Q: What does ωB97X-D3(BJ) give for the gas-phase ligand-exchange TS for RhF6 + Zn(C2H5)2 → Rh(C2H5)F5 + Zn(C2H5)F (quartet path, step 2 of 2)?
A: The Mayer bond order of the longer additional F-Zn bond between the two reactants is 0.32, the Hirshfeld group charge Q of the atoms originating from the first reactant is -0.86 e and the integrated spin density on the atoms of reactant 1 is 1.13.